First-principles data

amorphous SiO2 with 4.1 OH per nm², reaction O-H* + Ru(EtCp)2 → O-Ru(EtCp)* + EtCpH (Ru(EtCp)2 = bis(ethylcyclopentadienyl)ruthenium) at a full inhibitor layer of 1,2,4-triazole (bound by triazole + OH* → C2H2N3* + H2O; 3.4 per nm²), 1.45 nm² cell, gas at 10 Pa; transition-state theory on ωB97M-V//r²SCAN+rVV10 (remark: not checked against measurements; from a constrained structure, not a true saddle; one patch of a glass that a learned potential made; the final products' energy is unknown; the slab has a lower form; with estimated vibrations); log10 of the net rate per site in s⁻¹, ignoring competing reactions (150 °C) -68.9; log10 of the net rate per site in s⁻¹, ignoring competing reactions (250 °C) -56.4; log10 of the net rate per site in s⁻¹, ignoring competing reactions (350 °C) -47.9